DFT results

DFT-r2SCAN gives an O atom (bonded to 1 In and 2 Ga; 3.63 Å from the defect) at interstitial H (charge -1; as a hydroxyl; nearest metals In at 2.6 Å, Ga at 2.6 Å, Ga at 3.1 Å, In at 3.3 Å and Ga at 3.4 Å) in low-density a-InGaZnO₄ model with ρ = 5.53 g·cm⁻³ (remark: such values missed their lab check; a learned potential made the glass; metals trap two of the electrons, and in HSE06 such forms are almost never as stable as charge +1) a quadrupole coupling C_Q of ¹⁷O of 5.01 MHz and a field-gradient asymmetry η of 0.78.
a mean-field microkinetic model on optB88-vdW//rev-vdW-DF2 (worse than guessing on published processes) gives Rh thermal ALD process [RhCl(PF₃)₂]2/NH₃ on Rh(211) (doses: 10 Pa for 2 s then 100 Pa for 10 s, with 5 s purges) (remark: this model missed its lab check; every site acts as a step edge in the model; self-limited growth; growth may be false, as it's under a layer whose volatility is assumed) a net Rh growth per cycle (100 °C) of 1.0 atoms/nm².
harmonic transition-state theory on optB88-vdW//rev-vdW-DF2 gives the transfer of one hydrogen atom from adsorbed Mo(NH₃)(OH) to the Mo/N-terminated β-Mo₂N(001) surface to leave adsorbed Mo(NH₂)(OH) (remark: the same calculation in rev-vdW-DF2 missed its lab check on barriers) a log10 of the forward rate constant in s⁻¹ (200 °C) of 7.5, a log10 of the forward rate constant in s⁻¹ (300 °C) of 8.4 and a log10 of the forward rate constant in s⁻¹ (400 °C) of 9.0.
a mean-field microkinetic model on r²SCAN+rVV10//rev-vdW-DF2 (worse than guessing on published processes) predicts that thermal atomic layer deposition of ruthenium from Ru(acac)2(CO)₂ and O₂ on the Ru(101̄5) surface (doses: 10 Pa for 2 s then 100 Pa for 10 s, with 5 s purges, acac: acetylacetonate) (remark: this model missed its lab check; every site acts as a step edge in the model; the precursor already loosens a ligand as it lands; the model has no sink for the precursor's carbon, so any that stays limits growth; saturation is unsure, as dense layers rebuild the surface; no growth of Ru, with solid RuO2 favoured; that may be false, as this functional puts deposition too far uphill) has a net Ru growth per cycle (100 °C) of 0.00 atoms/nm².